{"compound": "CaSrGeS4", "space_group": "Fdd2", "method": "DFT-r2SCAN", "hole mass (harmonic mean over directions) [m_e]": 0.901, "energy of mixing from Ca2GeS4 and Sr2GeS4 in the Fddd structure [meV/atom]": -1.066}
{"compound": "Sn3Y6N2", "space_group": "I4/mmm", "method": "MS-B86bl", "remark": "doubtful: it includes the strain energy of another functional's geometry", "energy of formation [eV/atom]": -1.09}
{"compound": "NiCo (100)", "space_group": "Pnma", "system": "8.5 Å film", "method": "AM05", "work function [eV]": 4.71}
{"compound": "AgRb2Cl7", "space_group": "C2/m", "method": "DFT-r2SCAN", "hole mass (harmonic mean over directions) [m_e]": 2.109}